| Formula | Symmetry | System | Functional | Remark | Result |
|---|---|---|---|---|---|
| half-Heusler ZrCoBi | - | conduction-band electrons | r2SCAN with spin–orbit coupling | The undoped crystal's own electrons and holes change the coefficient by 10 μV/K or more up to 10¹⁹ per cm³ at 900 K, and the second set's often at heavier doping and lower temperature too. Those values hang on the gap, and on giving electrons and holes the same relaxation time. HSE06 gives these bands a gap of 1.24 eV | Seebeck coefficient at 600 K (doping 1e+18 per cm³) -756 μV/K; Seebeck coefficient at 600 K (doping 1e+19 per cm³) -558 μV/K; Seebeck coefficient at 600 K (doping 1e+20 per cm³) -360 μV/K; Seebeck coefficient at 600 K (doping 1e+21 per cm³) -168 μV/K |
| PdCu3N | Pm-3m | holes | r2SCAN with spin–orbit coupling | The undoped crystal's own electrons and holes change the coefficient by 10 μV/K or more up to 10²⁰ per cm³ at 300 K, up to 10²¹ at 600 K and up to 10²¹ at 900 K, and the second set's often at heavier doping and lower temperature too. Those values, of which some even have their sign reversed, hang on the overlap, and on giving electrons and holes the same relaxation time. r2SCAN can close a real gap. HSE06 gives these bands no gap | Seebeck coefficient at 600 K (doping 1e+18 per cm³) 2 μV/K; Seebeck coefficient at 600 K (doping 1e+19 per cm³) 4 μV/K; Seebeck coefficient at 600 K (doping 1e+20 per cm³) 18 μV/K; Seebeck coefficient at 600 K (doping 1e+21 per cm³) 43 μV/K |
| K4SrU3O12 | Im-3m | holes | r2SCAN with spin–orbit coupling | - | Seebeck coefficient at 600 K (doping 1e+18 per cm³) 691 μV/K; Seebeck coefficient at 600 K (doping 1e+19 per cm³) 493 μV/K; Seebeck coefficient at 600 K (doping 1e+20 per cm³) 297 μV/K; Seebeck coefficient at 600 K (doping 1e+21 per cm³) 118 μV/K |
| Ag2As3 | C2/m | electrons | HSE06 with spin–orbit coupling | - | Seebeck coefficient at 600 K (doping 1e+18 per cm³) -551 μV/K; Seebeck coefficient at 600 K (doping 1e+19 per cm³) -358 μV/K; Seebeck coefficient at 600 K (doping 1e+20 per cm³) -177 μV/K; Seebeck coefficient at 600 K (doping 1e+21 per cm³) -46 μV/K |
| AlH3 | R-3c | holes | r2SCAN with spin–orbit coupling | - | Seebeck coefficient at 600 K (doping 1e+18 per cm³) 870 μV/K; Seebeck coefficient at 600 K (doping 1e+19 per cm³) 672 μV/K; Seebeck coefficient at 600 K (doping 1e+20 per cm³) 473 μV/K; Seebeck coefficient at 600 K (doping 1e+21 per cm³) 274 μV/K |
| Zn2InAsO6 | C2/c | conduction-band electrons | r2SCAN with spin–orbit coupling | - | Seebeck coefficient at 600 K (doping 1e+18 per cm³) -401 μV/K; Seebeck coefficient at 600 K (doping 1e+19 per cm³) -211 μV/K; Seebeck coefficient at 600 K (doping 1e+20 per cm³) -70 μV/K |
| Ba2SiS4 | P21/m | holes | HSE06 with spin–orbit coupling | - | Seebeck coefficient at 600 K (doping 1e+18 per cm³) 691 μV/K; Seebeck coefficient at 600 K (doping 1e+19 per cm³) 493 μV/K; Seebeck coefficient at 600 K (doping 1e+20 per cm³) 296 μV/K; Seebeck coefficient at 600 K (doping 1e+21 per cm³) 117 μV/K |
| rock-salt PrN | - | holes | r2SCAN with spin–orbit coupling | The undoped crystal's own electrons and holes change the coefficient by 10 μV/K or more up to 10¹⁹ per cm³ at 300 K, up to 10²⁰ at 600 K and up to 10²⁰ at 900 K, and the second set's often at heavier doping and lower temperature too. Those values, of which some even have their sign reversed, hang on the gap, and on giving electrons and holes the same relaxation time. r2SCAN usually makes a gap too narrow. In the DFT code and without spin-orbit coupling, HSE06 gives these bands a gap of 0.54 eV | Seebeck coefficient at 600 K (doping 1e+18 per cm³) -39 μV/K; Seebeck coefficient at 600 K (doping 1e+19 per cm³) -1 μV/K; Seebeck coefficient at 600 K (doping 1e+20 per cm³) 203 μV/K; Seebeck coefficient at 600 K (doping 1e+21 per cm³) 131 μV/K |
| Sr2Bi2O5 | P21/m | holes | HSE06 with spin–orbit coupling | - | Seebeck coefficient at 600 K (doping 1e+18 per cm³) 703 μV/K; Seebeck coefficient at 600 K (doping 1e+19 per cm³) 505 μV/K; Seebeck coefficient at 600 K (doping 1e+20 per cm³) 309 μV/K; Seebeck coefficient at 600 K (doping 1e+21 per cm³) 134 μV/K |
| Sr6GaN5 | P63/mcm | holes | r2SCAN with spin–orbit coupling | The undoped crystal's own electrons and holes change the coefficient by 10 μV/K or more up to 10¹⁹ per cm³ at 600 K and up to 10²⁰ at 900 K, and the second set's often at heavier doping and lower temperature too. Those values, of which some even have their sign reversed, hang on the gap, and on giving electrons and holes the same relaxation time. r2SCAN usually makes a gap too narrow. HSE06 gives these bands a gap of 1.17 eV | Seebeck coefficient at 600 K (doping 1e+18 per cm³) -163 μV/K; Seebeck coefficient at 600 K (doping 1e+19 per cm³) 472 μV/K; Seebeck coefficient at 600 K (doping 1e+20 per cm³) 312 μV/K; Seebeck coefficient at 600 K (doping 1e+21 per cm³) 135 μV/K |
| Y(SeO3)F | P21/c | holes | r2SCAN with spin–orbit coupling | - | Seebeck coefficient at 600 K (doping 1e+18 per cm³) 790 μV/K; Seebeck coefficient at 600 K (doping 1e+19 per cm³) 592 μV/K; Seebeck coefficient at 600 K (doping 1e+20 per cm³) 393 μV/K; Seebeck coefficient at 600 K (doping 1e+21 per cm³) 194 μV/K |
| Ba2OBr2 | Ibam | holes | r2SCAN with spin–orbit coupling | - | Seebeck coefficient at 600 K (doping 1e+18 per cm³) 782 μV/K; Seebeck coefficient at 600 K (doping 1e+19 per cm³) 584 μV/K; Seebeck coefficient at 600 K (doping 1e+20 per cm³) 386 μV/K; Seebeck coefficient at 600 K (doping 1e+21 per cm³) 196 μV/K |
| defect chalcopyrite MgGa2Se4 | - | conduction-band electrons | r2SCAN with spin–orbit coupling | - | Seebeck coefficient at 600 K (doping 1e+18 per cm³) -391 μV/K; Seebeck coefficient at 600 K (doping 1e+19 per cm³) -203 μV/K; Seebeck coefficient at 600 K (doping 1e+20 per cm³) -73 μV/K |
| pyrochlore Bi2Ti2O7 | - | holes | HSE06 with spin–orbit coupling | - | Seebeck coefficient at 600 K (doping 1e+18 per cm³) 860 μV/K; Seebeck coefficient at 600 K (doping 1e+19 per cm³) 661 μV/K; Seebeck coefficient at 600 K (doping 1e+20 per cm³) 463 μV/K; Seebeck coefficient at 600 K (doping 1e+21 per cm³) 262 μV/K |
| Ce(AsO4)F | Pnma | holes | r2SCAN with spin–orbit coupling | - | Seebeck coefficient at 600 K (doping 1e+18 per cm³) 739 μV/K; Seebeck coefficient at 600 K (doping 1e+19 per cm³) 540 μV/K; Seebeck coefficient at 600 K (doping 1e+20 per cm³) 344 μV/K; Seebeck coefficient at 600 K (doping 1e+21 per cm³) 161 μV/K |
| Ba3P4O13 | P-1 | conduction-band electrons | r2SCAN with spin–orbit coupling | - | Seebeck coefficient at 600 K (doping 1e+18 per cm³) -498 μV/K; Seebeck coefficient at 600 K (doping 1e+19 per cm³) -302 μV/K; Seebeck coefficient at 600 K (doping 1e+20 per cm³) -127 μV/K |
| Cu2ZnSiSe2S2 | Fmm2 | conduction-band electrons | r2SCAN with spin–orbit coupling | - | Seebeck coefficient at 600 K (doping 1e+18 per cm³) -382 μV/K; Seebeck coefficient at 600 K (doping 1e+19 per cm³) -198 μV/K; Seebeck coefficient at 600 K (doping 1e+20 per cm³) -98 μV/K |
| AlNbO4 | P2/c | holes | r2SCAN with spin–orbit coupling | - | Seebeck coefficient at 600 K (doping 1e+18 per cm³) 805 μV/K; Seebeck coefficient at 600 K (doping 1e+19 per cm³) 607 μV/K; Seebeck coefficient at 600 K (doping 1e+20 per cm³) 409 μV/K; Seebeck coefficient at 600 K (doping 1e+21 per cm³) 218 μV/K |
| Ag2MgSnTe4 | I-42m | conduction-band electrons | HSE06 with spin–orbit coupling | - | Seebeck coefficient at 600 K (doping 1e+18 per cm³) -383 μV/K; Seebeck coefficient at 600 K (doping 1e+19 per cm³) -221 μV/K; Seebeck coefficient at 600 K (doping 1e+20 per cm³) -128 μV/K; Seebeck coefficient at 600 K (doping 1e+21 per cm³) -52 μV/K |
| AlSiP3 | Pnma | electrons | HSE06 with spin–orbit coupling | - | Seebeck coefficient at 600 K (doping 1e+18 per cm³) -493 μV/K; Seebeck coefficient at 600 K (doping 1e+19 per cm³) -298 μV/K; Seebeck coefficient at 600 K (doping 1e+20 per cm³) -126 μV/K |
| K(HF)(H2PO4) | P21/c | electrons | r2SCAN with spin–orbit coupling | - | Seebeck coefficient at 600 K (doping 1e+18 per cm³) -501 μV/K; Seebeck coefficient at 600 K (doping 1e+19 per cm³) -305 μV/K; Seebeck coefficient at 600 K (doping 1e+20 per cm³) -132 μV/K |
| SrCa2F6 | I4/mmm | holes | HSE06 with spin–orbit coupling | - | Seebeck coefficient at 600 K (doping 1e+18 per cm³) 867 μV/K; Seebeck coefficient at 600 K (doping 1e+19 per cm³) 668 μV/K; Seebeck coefficient at 600 K (doping 1e+20 per cm³) 471 μV/K; Seebeck coefficient at 600 K (doping 1e+21 per cm³) 277 μV/K |
| ZnGe2F6 | C2/c | holes | r2SCAN with spin–orbit coupling | - | Seebeck coefficient at 600 K (doping 1e+18 per cm³) 672 μV/K; Seebeck coefficient at 600 K (doping 1e+19 per cm³) 474 μV/K; Seebeck coefficient at 600 K (doping 1e+20 per cm³) 278 μV/K; Seebeck coefficient at 600 K (doping 1e+21 per cm³) 103 μV/K |
| chalcopyrite ZnSnN2 | - | conduction-band electrons | HSE06 with spin–orbit coupling | - | Seebeck coefficient at 600 K (doping 1e+18 per cm³) -309 μV/K; Seebeck coefficient at 600 K (doping 1e+19 per cm³) -136 μV/K; Seebeck coefficient at 600 K (doping 1e+20 per cm³) -43 μV/K |
| Nowotny–Juza LiZnAs | - | conduction-band electrons | HSE06 with spin–orbit coupling | - | Seebeck coefficient at 600 K (doping 1e+18 per cm³) -516 μV/K; Seebeck coefficient at 600 K (doping 1e+19 per cm³) -323 μV/K; Seebeck coefficient at 600 K (doping 1e+20 per cm³) -152 μV/K |
| BaP3 | C2/m | holes | HSE06 with spin–orbit coupling | - | Seebeck coefficient at 600 K (doping 1e+18 per cm³) 695 μV/K; Seebeck coefficient at 600 K (doping 1e+19 per cm³) 497 μV/K; Seebeck coefficient at 600 K (doping 1e+20 per cm³) 305 μV/K; Seebeck coefficient at 600 K (doping 1e+21 per cm³) 140 μV/K |
| InAs3O9 | Cc | conduction-band electrons | r2SCAN with spin–orbit coupling | - | Seebeck coefficient at 600 K (doping 1e+18 per cm³) -488 μV/K; Seebeck coefficient at 600 K (doping 1e+19 per cm³) -293 μV/K; Seebeck coefficient at 600 K (doping 1e+20 per cm³) -120 μV/K |
| β-NaHSO4 | - | conduction-band electrons | r2SCAN with spin–orbit coupling | - | Seebeck coefficient at 600 K (doping 1e+18 per cm³) -506 μV/K; Seebeck coefficient at 600 K (doping 1e+19 per cm³) -310 μV/K; Seebeck coefficient at 600 K (doping 1e+20 per cm³) -133 μV/K |
| K3NaP2O6F2 | P-3m1 | conduction-band electrons | HSE06 with spin–orbit coupling | - | Seebeck coefficient at 600 K (doping 1e+18 per cm³) -500 μV/K; Seebeck coefficient at 600 K (doping 1e+19 per cm³) -304 μV/K; Seebeck coefficient at 600 K (doping 1e+20 per cm³) -129 μV/K |
| B8 BaO | - | conduction-band electrons | HSE06 with spin–orbit coupling | - | Seebeck coefficient at 600 K (doping 1e+18 per cm³) -615 μV/K; Seebeck coefficient at 600 K (doping 1e+19 per cm³) -417 μV/K; Seebeck coefficient at 600 K (doping 1e+20 per cm³) -226 μV/K; Seebeck coefficient at 600 K (doping 1e+21 per cm³) -80 μV/K |
| defect chalcopyrite CdAl2S4 | I-4 | holes | HSE06 with spin–orbit coupling | - | Seebeck coefficient at 600 K (doping 1e+18 per cm³) 828 μV/K; Seebeck coefficient at 600 K (doping 1e+19 per cm³) 630 μV/K; Seebeck coefficient at 600 K (doping 1e+20 per cm³) 431 μV/K; Seebeck coefficient at 600 K (doping 1e+21 per cm³) 232 μV/K |
| NaInS2 | R-3m | holes | HSE06 with spin–orbit coupling | - | Seebeck coefficient at 600 K (doping 1e+18 per cm³) 775 μV/K; Seebeck coefficient at 600 K (doping 1e+19 per cm³) 577 μV/K; Seebeck coefficient at 600 K (doping 1e+20 per cm³) 379 μV/K; Seebeck coefficient at 600 K (doping 1e+21 per cm³) 188 μV/K |